DFT results

We ran r2SCAN on Be on Si's site next to N on C's site in 4H-SiC (P63mc) (in its lowest form at each charge) (remark: not checked against measurements) and found that its relaxation volume (charge 0) is -3.9 Å³, its slope of the formation energy with tensile biaxial strain in the (001) plane (charge 0) is 133 meV/%, its slope of the formation energy with tensile strain under uniaxial stress along [100] (charge 0, minimum over orientations) is 17 meV/% and its slope of the formation energy with tensile strain under uniaxial stress along [100] (charge 0, maximum over orientations) is 72 meV/%.
When an excess chlorine atom in a-Ti37Al27C36 (mean over cells, no tunneling) is calculated with RPBE + harmonic transition-state theory on rescaled r2SCAN geometries and vibrations (remark: not checked against measurements; a site's energy may be too low, if the glass itself settled; a most stable site has a host atom moved to another place, and a lower one may have been missed; mostly host atoms move at a saddle, so the prefactor is poor; the glass itself settled at a site, which makes this unsure; for H in metallic glasses such barriers are mostly above the measured ones; a learned potential made the glass; may be off by several orders of magnitude), the log10 of the diffusivity in m²/s (25 °C) is -47.9, the log10 of the diffusivity in m²/s (100 °C) is -39.6 and the log10 of the diffusivity in m²/s (400 °C) is -25.1.
When gaseous MnCp(CO)(PF3)⁺ (quartet, cation of: carbonyl(cyclopentadienyl)(trifluorophosphine)manganese) is calculated with r2SCAN-D4//ωB97X-D3(BJ) (remark: a ground state's spin is unsure), the electronic energy of the sextet relative to the quartet is 0.61 eV.
When hydroxylated α-Al2O3(1-102), with 4.1 terminal OH and 4.1 bridging OH per nm², after adsorbing 0.8 HF per nm² (1.22 nm² cell) is calculated with HSE06//r2SCAN+rVV10 (remark: the starting surface has a lower form), the highest occupied level of the slab's upper half (relative to vacuum) is -7.38 eV and the lowest unoccupied level of the slab's upper half (relative to vacuum) is -1.10 eV.
When an In atom (bonded to 6 O; 3.63 Å from the defect) at an O vacancy with one H 2.4 Å away (charge -1; as H on metal; the missing O was bonded to 3 Ga; the metals nearest to the vacant site are Ga at 1.4 Å, Zn at 2.0 Å, Ga at 2.3 Å, Zn at 3.0 Å and Ga at 3.2 Å) in In-Ga-Zn oxide (amorphous, 1:2:1 metal atomic ratio) is calculated with LAK on r2SCAN geometries (remark: such values missed their lab check, which had only other elements; a learned potential made the glass; metals trap two of the electrons, and in HSE06 such forms are almost never as stable as charge +1; the sign means little, as η is near 1), the quadrupole coupling C_Q of ¹¹⁵In is 192 MHz.
We ran PBEsol on the band of the O-H stretch of OH bonded to Si (one mode per cell) at the reacting site before the step O-SiMe3* + Al2Me6 → O-Al2Me5* + SiMe4 (earlier: SiMe3(NMe2) binds at O-H and loses NMe2 as HNMe2) on (101)-oriented alpha-cristobalite SiO2 with 4.9 Q3 Si-OH surface sites per nm² (1.6 nm² cell) (remark: such values missed their lab check in r2SCAN+rVV10) and found that its harmonic wavenumber is 3608 cm-1.
When Pt(CH2CHCH2)2 adsorbed on Si-terminated PtSi(011) (axes b < a < c) precovered with 3.8 N(CH3)2 per nm² (1.58 nm² cell) is calculated with RPBE//rev-vdW-DF2 (remark: the same calculation in rev-vdW-DF2 missed its lab check on clean surfaces; it binds differently on the clean surface), the change in adsorption energy from the clean surface (positive if weaker) is 3.62 eV.
We ran ωB97M-V/SMD//B3LYP-D4 on the reaction of the F⁻ anion with Si(OSiH3)F2–OSiH3 (model compound for SiO2) that cleaves the Si–O linkage in water (6 further explicit waters, etchant at 1 mol/L, associative path) (remark: this method missed its lab check) and found that its electronic energy of the reactant complex relative to the separated reactants is -55.9 kJ/mol, its electronic energy of the first transition state relative to the separated reactants (Si-F forms) is -56.9 kJ/mol, its electronic energy of the first intermediate relative to the separated reactants (adduct) is -83.5 kJ/mol, its electronic energy of the second transition state relative to the separated reactants (Si-O forms) is -57.6 kJ/mol, its electronic energy of the second intermediate relative to the separated reactants (adduct) is -83.5 kJ/mol and its electronic energy of the third transition state relative to the separated reactants (2 H transfers) is -48.1 kJ/mol.
In the lab, ZnS (phase not stated) shows a defect level above the valence band of 550 meV (for P, acceptor). When phosphorus substituting for zinc (PZn) in cubic zinc sulphide is calculated with DD-RSH-CAM, the transition level above valence band (+3/+1) is 1.35 eV, the transition level below conduction band (+3/+1) is 2.75 eV, the transition level above valence band (+1/0) is 2.37 eV, the transition level below conduction band (+1/0) is 1.73 eV, the transition level above valence band (0/-1) is 3.09 eV and the transition level below conduction band (0/-1) is 1.00 eV.
We ran ωB97M-V//r2SCAN+rVV10 on the reaction NH3(g) → NH2* + H* (dissociative adsorption; NH2 goes to the In atom and H to the N atom) at two bonded surface atoms (bare In and bare N) on clean (11-20) face of InN (1.40 nm² cell) (remark: not checked against measurements) and found that its adsorption energy before reaction (negative if bound) is -1.57 eV and its reaction energy (from the separated reactants to the product) is -1.48 eV.
We ran rev-vdW-DF2 on solid Sm(hfac)3(C3H4N2)2 (C3H4N2 has SMILES c1cn[nH]c1) (molecular crystal, space group P21/c, 4 formula units per primitive cell) (remark: this method missed its lab check on differences between like compounds; this functional's sublimation energies depend on the pseudopotentials) and found that its static sublimation energy (no vibrations) is 148.2 kJ/mol, its sublimation enthalpy at 298 K (estimated as the static energy minus 2RT) is 143.2 kJ/mol, its energy to separate the crystal into unrelaxed molecules is 165.4 kJ/mol and its energy change of a free molecule on relaxing from its shape in the crystal is -17.2 kJ/mol.
When an O atom (neighbours Zn at 1.91 Å (which has 3 O), Ga at 2.00 Å (5 O), In at 2.20 Å (7 O), In at 2.55 Å (5 O); 2.71 Å from the defect) at an O vacancy with one H 2.5 Å away (charge -1; as H on metal; the missing O was bonded to 3 In; the metals nearest to the vacant site are In at 1.9 Å, In at 2.2 Å, In at 2.4 Å, In at 2.5 Å and Ga at 3.6 Å) in In-Ga-Zn oxide (amorphous, 5:1:6 metal atomic ratio) is calculated with r2SCAN (remark: not checked against measurements; a learned potential made the glass; it may ionize in a larger cell; metals trap two of the electrons, and in HSE06 such forms are almost never as stable as charge +1; includes a lasting rearrangement of the glass; without the cell's charged background, about 0.2 eV higher per unit of positive charge; with the core hole its sign may differ), the initial-state O 1s binding-energy shift (relative to its element's mean in the defect-free film) is 0.19 eV and the initial-state O 1s binding-energy shift (relative to the same atom without the defect) is 0.31 eV.
When an arsenic monovacancy adjacent to zinc substituting for gallium (VAs–ZnGa) in zinc-blende gallium(III) arsenide (F-43m, No. 216) (charge +2, atom: Ga with 3 As at 2.39 to 2.40 Å, 3.0 Å from the defect) is calculated with r2SCAN, the Bader charge of Ga (ground state) is 0.62 e and the change in the Bader charge of Ga (from the perfect crystal) is -0.05 e.
When the reaction La-O + HBr → La-Br + H-O of one molecule with one La-O bond in La2Si2O7 glass (at one 2.52 Å bond picked as typical, with the attacked La bonded to 8 O, and the leaving O to 1 Si and 3 La at angles of 96°, 113° and 125° to the bond) is calculated with rev-vdW-DF2 on r2SCAN+rVV10 geometries (remark: the same calculation in r2SCAN+rVV10 missed its lab check on reaction energies; a learned potential made the glass; other bonds change too; the search is unsure in glasses with a metal; the molecule falls apart with no barrier; the attacked bond doesn't fully break), the reaction energy (from the free gas and the empty glass, negative if favourable) is 0.82 eV.
We ran optB86b-vdW on r2SCAN geometries on osmium interstitial migration in pentatitanium trisilicide (P63/mcm, No. 193) (remark: not checked against measurements; a lower, disordered structure isn't counted) and found that its migration barrier (along [001]) is 0.07 eV, its migration barrier (in all three dimensions) is 2.92 eV and its solution energy at the highest saddle (against bulk Os) is 1.74 eV.
When NiCl2 adsorbed on the Al-terminated NiAl(100) surface is calculated with RPBE//rev-vdW-DF2 (remark: the same calculation in rev-vdW-DF2 missed its lab check), the adsorption energy (negative if bound) is -4.45 eV and the formation energy (against Ni(s), HCl(g) and H2(g)) is -3.49 eV.